At the HSEsol level, the (101̄0) surface plane of Ni₂AuIn (P6mm) (film thickness 5.8 Å) (remark: doubtful) shows a DOS near EF (about ±0.2 eV) of 0.298 states/eV per atom.
At the r²SCAN level, Mg₄IrRh₃ (R3̄m) shows a DOS near EF (about ±0.2 eV) of 0.592 states/eV per atom.
According to TM, the (110) surface plane of Ti₂NbSb (P4/mmm) (film thickness 7.3 Å) has a DOS near EF (about ±0.2 eV) of 1.212 states/eV per atom.
At the LDA level, the (112̄0) surface plane of SrGa₂Si₂ (P3̄m1) (film thickness 6.3 Å) shows a DOS near EF (about ±0.2 eV) of 0.299 states/eV per atom.